When orthorhombic MnFe<sub>4</sub>PdNi<sub>2</sub> (space group Pmmm) is calculated with r²SCAN, the mean density of states in a window of roughly ±0.2 eV centred on E<sub>F</sub> is 0.420 states/eV per atom, the spin polarisation near the Fermi level is -39.39 % and the maximum site-projected spin moment is 3.653 μ_B.